First-principles data

Compound  Space group  Case  Theory  Remark  Calculated bandgap energy [eV]  expt.
GeSi$_7$C$_2$  Imm2  pressure: 6 GPa  mBEEF  -  0.0  -
Al4NAsSb2  P3m1  -  DFT (PBEsol)  -  0.0  -
GaHgCsF$_6$  P312  +1.5% shear, axes [11$\bar{2}$0] and [1$\bar{1}$00]  SCAN0  -  6.2  -
Ni4AgPdSn8  C2/m  -2% biaxial strain in the (001) plane  HISS  -  0.0  -
Cd5OTe4  I-4m2  -3.6% uniaxial strain along [001], other dimensions held  HSE06 hybrid DFT  -  1.4  -
Ni$_3$PdRu$_2$GeSi$_2$  Ama2  -  DFT (PBEsol)  -  0.0  -
IrNi7Ge4  P-3m1  -  HSE06 hybrid DFT  -  0.0  -
PdHBr6  C2/m  -  PBEsol+DMFT  -  0.0  -
C$_{24}$H$_{12}$Cl$_4$N$_4$O$_2$S$_8$  P$\bar{1}$  pressure: 1.5 GPa  HSE06+D3(BJ)  -  0.0  -
HgPb$_4$Te$_5$  I4/mmm  (001)-plane biaxial strain: -1%  r2SCAN meta-GGA  -  0.0  -
Bi$_5$PbHg$_2$  Cm  (010)-plane biaxial strain: +2.4%  WC  -  0.0  -
Zn$_2$MgS$_3$  C222$_1$  -  r2SCAN meta-GGA  -  3.2  -
AlIn$_5$N$_4$P$_2$  P3m1  +1% [11$\bar{2}$0] uniaxial strain  AM05  -  0.0  -
Al$_4$InAsSb$_4$  I$\bar{4}$  pressure: 1 GPa  r²SCAN+rVV10  -  1.5  -
BiAuRb$_2$Cs$_3$Sb  R3m  -  HSE06 hybrid DFT  -  1.2  -
Pd$_2$Se$_3$  Cmcm  -  r²SCAN+rVV10  -  0.3  -
Ga$_4$CaO$_7$  C2/c  uniaxial strain ∥ [100]: +2.4%, transverse dimensions constant  SCAN+rVV10  -  3.0  -
Cu$_3$IrTa$_4$  Pmmm  +2.25% [010] uniaxial strain  optB86b-vdW  -  0.0  -
zinc silicate-V  -  (001)-plane biaxial strain: +1.5%  HSE06 hybrid DFT  -  4.1  unstrained Zn2SiO4 (willemite, R-3): band gap = 5.4 eV
VTaO$_4$  Pmc2$_1$  -  r2SCAN meta-GGA  -  0.8  -
Ni$_7$V  Fm$\bar{3}$m  -  HSE06 hybrid DFT  -  0.0  -
SnGa$_2$Co$_2$  P$\bar{3}$m1  -  HSE12  -  0.0  -
strontium orthovanadate (Sr$_3$V$_2$O$_8$)  C2  -  DFT-LDA  -  3.6  Sr3V2O8 (rhombohedral, R-3m): optical gap = 3.85 eV (fundamental absorption boundary, optical absorption)
Ni$_2$Ag$_7$  I4/mmm  -  DFT (PBEsol)  -  0.0  -
Co$_4$Mn$_2$SiGe  P4/mmm  (001)-plane biaxial strain: -2%  PBEsol+SOC  -  0.0  -
NiPd$_2$Ti$_5$Si$_8$  Pm  +2% equibiaxial strain in (001), other strain components zero  DFT (PBEsol)  -  0.0  -
Zn$_2$BeSe$_2$Te  P3m1  +2.25% equibiaxial strain in (10$\bar{1}$0), other strain components zero  DD-r²SCANH  -  1.6  -
Cd3SnSe2Te2  P4mm  on the lattice of Pb3SnSe2Te2  HSE06 hybrid DFT  doubtful: a control may not isolate what it is meant to, or may not be quite as described  0.0  -
SrSi$_4$O$_9$  P$\bar{6}$c2  -  DFT (PBEsol)  -  4.5  -
K2SiAsP  Ima2  -1.6% uniaxial strain along [001]  DFT (PBEsol)  -  1.1  -
W$_4$CrSc  Cm  pressure: 6 GPa  DFT-LDA  -  0.0  -
SnPt$_6$Ta  P4/mmm  cell parameters taken from TaPt$_6$Ga  HSE06 hybrid DFT  -  0.0  -